DFT results

DFT (r2SCAN) predicts that a Ga atom (bonded to 5 O; 3.92 Å from the defect) at an O vacancy holding two H (charge 0; as two H on metals; the missing O was bonded to 1 In and 2 Ga; nearest metals Ga at 2.0 Å, Ga at 2.0 Å, In at 2.4 Å, Zn at 2.9 Å and Zn at 3.0 Å) in amorphous InGaZnO4 (a-InGaZnO4) (remark: not checked against measurements; a learned potential made the glass; with the core hole its sign may differ) has a Ga 1s BE shift (initial state only) vs. mean Ga BE of the defect-free film of 0.03 eV and a Ga 1s binding energy shift in the initial-state approximation, relative to the same atom without the defect of -0.06 eV.